First-principles data

crystal, system, method, remark, result
a-In–Ga–Zn–O with cation ratio In:Ga:Zn = 10:1:1, O atom (of those within 4 Å) whose 1s level changes most at an O vacancy (charge +2), DFT (r2SCAN), such values missed their lab check; a learned potential made the glass; some sites aren't minima in HSE06; some sites include a lasting rearrangement of the glass, "33-site mean of the magnitude of C_Q = eQV_zz/h for O-17 3.29 MHz; smallest absolute ¹⁷O quadrupole coupling constant C_Q among 33 sites 0.53 MHz; maximum magnitude of the ¹⁷O quadrupolar coupling constant C_Q over 33 sites 6.36 MHz; 1σ scatter of absolute ¹⁷O C_Q values over 33 sites 1.41 MHz; ¹⁷O quadrupole coupling constant magnitude C_Q averaged over the 3 sites where the ¹⁷O bonds to 2 In, 1 Ga and 1 Zn 3.17 MHz; mean abs(C_Q) of ¹⁷O over 6 sites coordinated by 3 In 4.44 MHz"
a-In–Ga–Zn–O with cation ratio In:Ga:Zn = 2:1:3, hydroxyl's O at an O vacancy holding two H (charge +2), LAK on r2SCAN geometries, such values missed their lab check; a learned potential made the glass; some sites include a lasting rearrangement of the glass, 7-site mean of the magnitude of C_Q = eQV_zz/h for O-17 5.19 MHz; smallest absolute ¹⁷O quadrupole coupling constant C_Q among 7 sites 3.63 MHz; maximum magnitude of the ¹⁷O quadrupolar coupling constant C_Q over 7 sites 7.42 MHz; 1σ scatter of absolute ¹⁷O C_Q values over 7 sites 1.50 MHz
amorphous In-Ga-Zn oxide (In:Ga:Zn = 1:1:4), hydroxyl's O at an O vacancy holding two H (charge +2), LAK on r2SCAN geometries, such values missed their lab check; a learned potential made the glass; some sites aren't minima in HSE06, 6-site mean of the magnitude of C_Q = eQV_zz/h for O-17 5.87 MHz; smallest absolute ¹⁷O quadrupole coupling constant C_Q among 6 sites 4.75 MHz; maximum magnitude of the ¹⁷O quadrupolar coupling constant C_Q over 6 sites 6.84 MHz; 1σ scatter of absolute ¹⁷O C_Q values over 6 sites 0.68 MHz
a-InGaZnO₄ model prepared by cooling at 3 K/ps, hydroxyl's O at interstitial H (charge +1), HSE06 on r2SCAN geometries, such values missed their lab check; a learned potential made the glass; some sites include a lasting rearrangement of the glass, 33-site mean of the magnitude of C_Q = eQV_zz/h for O-17 5.42 MHz; smallest absolute ¹⁷O quadrupole coupling constant C_Q among 33 sites 2.72 MHz; maximum magnitude of the ¹⁷O quadrupolar coupling constant C_Q over 33 sites 7.55 MHz; 1σ scatter of absolute ¹⁷O C_Q values over 33 sites 1.16 MHz; mean abs(C_Q) of ¹⁷O over 3 sites coordinated by 2 In 6.04 MHz; mean magnitude of the ¹⁷O quadrupolar coupling constant C_Q over the 5 sites coordinated by 2 In and 1 Zn 5.62 MHz